Crystal, System, Theory, Remark, "Computed Pb p gap-level centroid, E − E_VBM [eV]", "Computed bottom of the Pb p in-gap level, above E_VBM [eV]", "Computed Pb p gap-level top, E − EV [eV]", Occupancy of the Pb p level in the band gap [%], Pb site projection of the Pb p impurity level in the gap [%]
3C-SiC (space group F-43m) with 1.56% of the C atoms replaced by Pb (7.6×10²⁰ cm⁻³), "neutral dopants on a regular lattice, r2SCAN cell of the dopant-free crystal, SOC off", DFT-r2SCAN, not checked against measurements, 1.04, 0.65, 1.33, 100, 31